Within r²SCAN, a Zn atom (bonded to 5 O; to 4 O without the defect; 2.39 Å from the defect) at interstitial H (charge -1; as a hydroxyl; nearest metals Zn at 2.3 Å, Zn at 2.4 Å, In at 2.5 Å, Zn at 2.7 Å and Ga at 2.8 Å) in amorphous In-Ga-Zn-O (In:Ga:Zn = 5:1:3) (remark: such values missed their lab check; a learned potential made the glass; the structure isn't a minimum in HSE06; it may ionize in a larger cell; metals trap two of the electrons, and in HSE06 such forms are almost never as stable as charge +1; includes a lasting rearrangement of the glass; the sign means little, as η is near 1) is found to have a C_Q (e²qQ/h) of ⁶⁷Zn of -14.5 MHz and a η$_{Q}$ of 0.93.

Within LAK ΔSCF on r2SCAN geometries, an O atom (neighbours Zn at 1.95 Å (which has 4 O), Zn at 1.95 Å (4 O), Zn at 1.99 Å (3 O), Zn at 2.06 Å (4 O); 2.98 Å from the defect) at an O vacancy (charge 0; the missing O was bonded to 1 Ga and 2 Zn; nearest metals Zn at 1.3 Å, Ga at 1.6 Å, Zn at 1.7 Å, Zn at 3.4 Å and Ga at 3.5 Å) in amorphous gallium zinc oxide with an atomic Ga:Zn ratio of 1:2 (remark: not checked against measurements; a learned potential made the glass) is found to have an O 1s binding energy relative to the average for oxygen in the defect-free film of -0.90 eV.

Within GGA-PBEsol, the reconfigured defect derived from H substituting for Al in cubic Al1 Ni1 (Pm$\bar{3}$m, no. 221) (remark: not checked against measurements; a host atom left its site as it relaxed) is found to have an E$_{f}$ − E$_{f}$,min for H sites, Ni-rich limit bounded by zero native defect formation energy of 0.61 eV, an E$_{f}$ − E$_{f}$,min for H sites, Al-rich limit bounded by zero native defect formation energy of 1.94 eV and a formation energy relative to the most stable H site, at the midpoint of the chemical potential range of 1.11 eV.

2H-CdS (P6₃mc) doped with In at 6.25% of the Cd sites (1.2×10²¹ In per cm³) (neutral dopants in a periodic supercell, lattice constants fixed at the undoped r2SCAN+rVV10 values, without SOC) was studied in HSE06 on r2SCAN geometries (remark: not checked against measurements; unreliable, as the coarse k-mesh may polarize the carriers falsely), where its M$_{tot}$ per dopant equals 0.70 Bohr magnetons, its In local moment equals 0.15 Bohr magnetons and its local magnetic moment on the neighbors of In equals 0.18 Bohr magnetons.

interstitial H atom in the vicinity of the a-HfO$_{2}$/a-SiO$_{2}$ interface (0.8 Å inside a-HfO$_{2}$ from interface 1, coordinated by 1 O (q = +1) or 2 Hf (q = -1), E$_{F}$ = E$_{V}$ of a-HfO$_{2}$, H$_{2}$ molecule reference) was studied in HSE (remark: one site in one model; not checked against measurements), where its formation energy, charge state +1 equals -2.98 eV and its formation energy, charge state -1 equals 4.33 eV.

Zr diffusing along the Rh(111)/TiN(111) CSL interface (Ti termination) (16:13 coincidence cell, rotation angle 13.9°, TiN strained by -0.4% and -0.4%) was studied in RPBE (remark: the same calculation in r2SCAN missed its lab check; an idealized interface), where its energy of Zr in the substitutional position above its ground-state configuration there equals 0.00 eV.

The reaction Ti(OiPr)2* + iPrOH(g) → Ti(OiPr)3* + H* (on O) at a top Ti atom (originally bonded to 5 O) on bare rutile TiO2(110) (1.15 nm² cell) was studied in ωB97M-V//r2SCAN+rVV10 (remark: not checked against measurements; a state may be metastable; sensitive to the slab's thickness), where its reaction energy of the ligand uptake step equals -1.41 eV.

A C atom (in C5HF6O2; bonded to 3 F and C; C-F 1.32 to 1.35 Å, C-C 1.55 Å) of reacted hexafluoroacetylacetone (enol) (split into C5HF6O2 (on In) and H (on O)) on In$_{2}$O$_{3}$(111) (bixbyite, hydroxylated, bridging OH: 3.4 nm⁻²) (adsorbed at an areal density of 0.56/nm²) was studied in r2SCAN ΔSCF on r2SCAN+rVV10 geometries (remark: its lab check passed, but had no case like this; other products may be lower; less sure, as electrons probably drifted into a level that the hole pulls down), where its binding energy E$_{b}$ of the carbon 1s level with respect to the vacuum level of the surface without adsorbates (calibrated to one measured line) equals 296.75 eV.

Within HSE, hafnium on the silicon site paired with a fluorine interstitial in alpha-quartz SiO$_{2}$ (P3$_{2}$21, no. 154) (spin state with total moment 0 μB for defect charge +1 and 1 μB for defect charge 0, metastable form of the defect at charge +1) (remark: the same atoms are lower as another defect; from an extrapolated curve; such values missed their lab check) is found to have an E$_{rel}$ (q = +1, from the q = 0 geometry) of 1.78 eV.

The band of the rock of CH3 bonded to N (the 3rd highest in wavenumber of 3 such; 2 modes per cell) at the reacting site after the step SiMe3(NMe2) → SiMe3* + NMe2* on clean β-Ga$_{2}$O$_{3}$(010) slab (1.4 nm² surface cell) was studied in r2SCAN+rVV10 (remark: not checked against measurements; the product may have lower forms), where its integrated IR absorption intensity per cell, polarised along the surface normal equals 0.1 km/mol.

Within r2SCAN+rVV10, a neutral B atom on In's site in InN (0001) surface, 2×2, In adatoms, otherwise adsorbate-free (1.30 nm² supercell) is found to have a Bader charge of the B atom (in the top atomic layer (a threefold site)) of 2.23 e and a Bader charge of B in layer 5 of 2.17 e.

adsorbed SiCl$_{3}$CH$_{2}$CHCH$_{2}$ on Ni–Si-terminated NiSi(010) (lattice constants ordered b < a < c) was studied in detailed balance with unit sticking on rev-vdW-DF2 (remark: this method missed its lab check on binding energies), where its log10(k$_{d}$/s⁻¹) for desorption at 200 °C equals -2.2, its log10(k$_{d}$/s⁻¹) for desorption at 300 °C equals 1.6 and its log10(k$_{d}$/s⁻¹) for desorption at 400 °C equals 4.2.

Within r²SCAN, sodium on the boron site in c-BAs (relaxed off-site Na, interstitial–vacancy-like configuration, defect charge -2) is found to have a length of each of the 3 shortest Na–As contacts, counting neighbors of Na and of its unrelaxed position of 2.38 Å, a longitudinal force constant between Na and each of the 3 nearest As atoms neighboring it or its starting site of 8.5 eV/Å², a length of each of the 3 shortest Na–B contacts, counting neighbors of Na and of its unrelaxed position of 2.39 Å, a longitudinal force constant between Na and each of the 3 nearest B atoms neighboring it or its starting site of 3.0 eV/Å², a Na–As distance (4th to 6th nearest As among the neighbors of Na and of its initial site) of 2.73 Å and a k$_{stretch}$(Na–As) for the 4th–6th closest As to Na among those adjacent to it or to its initial site of 2.3 eV/Å².

Within GGA-PBEsol, the band of the O-H stretch of OH bonded to Ga and In (one mode per cell) at the reacting site after the step O-H* + O-SiH2(NEt2)* → (O)2SiH2* + HNEt2 (earlier: SiH2(NEt2)2 binds at O-H and loses NEt2 as HNEt2) on amorphous InGaZnO$_{4}$ with 6.9 OH/nm² (1.2 nm² surface cell) (remark: not checked against measurements; one small patch, and a learned potential made the glass; the product may have lower forms; rough, from few k-points) is found to have an I$_{IR}$ per cell (in-plane, x + y) of 45 km/mol.

NH$_{3}$-assisted hydrolysis of the Ge–Si bond in the SiGe cluster model Ge(SiH$_{3}$)$_{2}$(OH)-SiH$_{3}$ in aqueous solution (associative pathway, 3 additional explicit waters, etchant concentration 1 mol/L) was studied in PBE0-D3(BJ)/SMD//B3LYP-D4 (remark: this method missed its lab check; in ωB97M-V/SMD it lies below a neighboring minimum, so is no barrier from that side), where its Gibbs free energy difference ΔG at 25 °C of transition state 1 (Ge-O formation accompanied by H transfer) with respect to the sum of the isolated reactants equals 41.9 kJ/mol.

A Cl atom (in Cl2HHfO; bonded to Hf; one of 2 alike) of the adsorbed product of the step O-HfCl3* + H2O → O-HfCl2(OH)* + HCl (earlier: HfCl4 binds at O-H and loses Cl as HCl) on hydroxyl-covered monoclinic HfO$_{2}$(001) with a bridging OH density of 7.6 × 10¹⁴ cm⁻² (adsorbed at an areal density of 0.95/nm²) was studied in r2SCAN on r2SCAN+rVV10 geometries (remark: the product may have lower forms), where its ground-state Bader charge of Cl equals -0.69 e, its q$_{Bader}$(Cl) with the core hole (hole charge included) equals 0.06 e, its increase in the adsorbate's Bader electron population with the core hole (an overestimate of the charge transfer) equals 0.19 and its range of initial-state Cl 2p3/2 core-level shifts among like atoms (max − min) equals 0.07 eV.

Carbon on the oxygen site paired with silicon on the zirconium site in monoclinic ZrO$_{2}$ (P2$_{1}$/c, no. 14) (charge +3, spin 1/2, on the O site with 3 Zr at a mean 2.09 Å, about C1 symmetry, nucleus: Zr with 7 O at 2.03 to 2.35 Å, 3.37 Å from the atom with the most spin) was studied in DD-PBE0 on HSE06 geometries (remark: the isotropic part is numerically unsure by about 3 MHz; the isotropic part lacks core polarization), where its isotropic ⁹¹Zr HFCC equals -6.29 MHz.

a free-standing (112) slab of tetragonal (P42/nmc) Hf$_{0.5}$Zr$_{0.5}$O$_{2}$ with 8 cation layers (indices based on a 3.6 × 3.6 × 5.2 Å unit cell, layered Hf/Zr ordering, 5 adsorbed H$_{2}$O per face, 37 Å² surface cell) was studied in r2SCAN+rVV10 (remark: not checked against measurements; it may have no barrier to the lower form; some molecules are loosely bound and turn easily; sensitive to the arrangement of H; only metastable), where its cation interlayer distance d_7,8, counted from the higher-vacuum-level face equals 1.782 Å.

layered hexagonal (held flat) AlN with Y on 33.3% of the cation sites (clamped to the wurtzite phase's (0001) plane at -1% biaxial strain, one quasi-random Al32Y16N48 cell) was studied in r²SCAN (remark: not checked against measurements), where its total energy relative to the wurtzite-structure film equals 385.8 meV per formula unit.

Within ωB97X-D3(BJ), an intermediate of the gas-phase ligand exchange Cu(dmap)2 + SiH3N(CH3)2 → Cu(N(CH3)2)(dmap) + SiH3OCH(CH2N(CH3)2)(CH3) (doublet, with both the old and the new bonds; dmap: 1-dimethylamino-2-propoxide) is found to have a separation of the silicon and oxygen atoms between which the reaction forms a bond of 2.00 Å and a Si-O MBO (bond formed on reaction) of 0.48.

a single layer of Al$_{2}$O$_{3}$ adopting an α-In$_{2}$Se$_{3}$-type lattice (whole-layer polarization reversal at constant lattice, at s = 0 the fourfold-coordinated metal lies below and the sixfold above, s the path length counting all atoms) was studied in r2SCAN+rVV10 (remark: not checked against measurements), where its energy relative to the start at s = 1.89 Å equals 22.9 meV per 5-atom cell.

Within BEEF-vdW on rescaled rev-vdW-DF2 geometries, one Zr dopant at a first-layer Cu lattice site of the Cu(110) slab (remark: the same calculation in rev-vdW-DF2 missed its lab check on pure metals) is found to have a formation energy of substitutional Zr on the Cu site (referenced to the elemental solids) of 0.62 eV and an energy of segregation from the corresponding site 3.7 Å deep to this site (negative if favorable) of 0.17 eV.

the aqueous cleavage of the Si-O bond of SiF3-OSn(OH)3 (a cluster model of a silicate of Sn) by F⁻ (3 further explicit waters, etchant at 1 mol/L, associative path) was studied in ωB97M-V/C-PCM//B3LYP-D4 (remark: this method missed its lab check; the metal has fewer neighbors than in many solids, so may react far more easily than its film; the metal may hold too few waters; forms with a further bridge, which can be much lower, were left out), where its free energy of activation ΔG$_{act}$ (25 °C, max. rise from reactants or any prior minimum) equals 32.4 kJ/mol and its decadic logarithm of the Eyring–Polanyi rate per bond in s⁻¹ at 25 °C with etchant at 1 mol dm⁻³ equals 7.1.

Within rev-vdW-DF2//r2SCAN+rVV10, the etch step (*Ge)(*Si)GeCl2 + Cl(g) → (*Ge)GeCl3 + *Si• (Cl• breaking the Ge-Si back bond, from the Ge side; once the site has reacted with 1 Cl2) on Si$_{0.5}$Ge$_{0.5}$(100)-(2×1), with one Cl on each dimer atom (at a site where one Ge atom starts bonded to Cl at 2.18, Cl at 2.27, Si at 2.44, Ge at 2.53 Å, 1.22 nm² cell) (remark: not checked against measurements; includes the strain of a crowded layer; one random arrangement of the alloy; the path was followed in a higher electronic state; without the halogen atom's spin-orbit coupling) is found to have an energy change from the separated reactants to the product of -2.09 eV.